DFT results

| Formula | Space group | Case | Functional | Result |
|---|---|---|---|---|
| AuInBaGe2 | I4mm, no. 107 | Bi_Ge center, 1 of 10 replaced | rev-vdW-DF2 | density of states within about 0.4 eV of the Fermi energy 0.359 states/eV per atom |
| AlB2-type molybdenum diboride | - | - | rSCAN | density of states within about 0.4 eV of the Fermi energy 0.474 states/eV per atom |
| Ta3AlC2 | P63/mmc | Hf substituting for Ta (3-fold site), 4.17% Hf | r2SCAN | density of states within about 0.4 eV of the Fermi energy 0.223 states/eV per atom |
| PtTe2 (platinum ditelluride) | P-3m1, no. 164 | Ga_Pt center, 1 of 9 replaced | HSE06 | density of states within about 0.4 eV of the Fermi energy 0.261 states/eV per atom |
| Ti3AgAl4 | P2/m | neutral Ti vacancy (next to 8 Al and 4 Ti), 32-atom cell | BEEF-vdW | density of states within about 0.4 eV of the Fermi energy 0.734 states/eV per atom |
| Zr3YC2S2 | P3m1, no. 156 | P_C center (next to 6 Zr), 1 of 8 replaced | HSEsol | density of states within about 0.4 eV of the Fermi energy 0.247 states/eV per atom |
| Al2CuTi | P1, no. 1 | neutral V_Cu center, calculated in a cell of 36 atoms | PBEsol | density of states within about 0.4 eV of the Fermi energy 0.669 states/eV per atom |
| PdNiPt2Zr4 | Pm, no. 6 | - | HSE06 | density of states within about 0.4 eV of the Fermi energy 0.563 states/eV per atom; mixing energy relative to Zr2PtPd and Zr2PtNi in the Pmn21 structure 1.537 meV per atom |
| MoNbHf4C5N | P1, no. 1 | - | PBEsol | density of states within about 0.4 eV of the Fermi energy 0.395 states/eV per atom; mixing energy relative to Hf4NbMoN6 and Hf4NbMoC6 in the Amm2 structure 0.726 meV per atom |
| Ti2In2N | R-3m | neutral O interstitial, 35-atom cell | PBEsol | density of states within about 0.4 eV of the Fermi energy 0.495 states/eV per atom |
| Hf2S2TeSe | Imm2 | - | r2SCAN | density of states within about 0.4 eV of the Fermi energy 0.067 states/eV per atom |
| Al6Zn2Ni | P31m, no. 157 | - | LDA | density of states within about 0.4 eV of the Fermi energy 0.311 states/eV per atom |